Q: What does HSE06 hybrid DFT give for orthorhombic potassium silver oxide (KAgO) [#72]?
A: The computed minimum direct band gap is 2.68 eV.

Q: What does GGA-PBEsol give for tetragonal palladium indium silicide (Pd5InSi) [#123]?
A: The phonon-limited electrical resistivity at 300 K in the lowest-resistivity direction is 7.51 μΩ·cm, the ρ_max/ρ_min over crystal directions is 1.11, the phonon contribution to the electrical resistivity at 77 K (Ziman formula) is 1.43 μΩ·cm, the relative temperature coefficient of the electron-phonon resistivity, d(ln ρ)/dT, at 300 K is 0.36 % per K, the Drude scattering time τ at 300 K is 23.3 fs and the PBEsol plasma energy is 5.11 eV.

Task: estimate the r2SCAN meta-GGA result for hexagonal intermetallic Hf2Tc3Ir [#194].
Answer: atomic volume 16.6 Å³/atom

Q: What does r2SCAN+rVV10 give for BaMgSbAs [I4/mmm]?
A: The magnetic moment per atom is 0.00 μB/atom.

Q: What does HSE06 hybrid DFT give for antifluorite K2PtCl6 [Fm-3m]?
A: The computed band gap is 3.15 eV.

Task: estimate the r2SCAN+rVV10 with independent particles and HSE06's gap, where absorption reaches 1 per μm result for hexagonal boron trisulfide [#188].
Answer: optical absorption edge taken at α = 1 μm⁻¹ 2.78 eV

Q: What does phonons alone in r2SCAN, at 300 K give for rhombohedral intermetallic Li2PtAg2 [#166]?
A: The electron mean free path λ (300 K) is 27.1 nm.

Q: What does r2SCAN meta-GGA give for AuCu3-type YIn3 [Pm-3m]?
A: The enthalpy of formation is -0.53 eV atom⁻¹.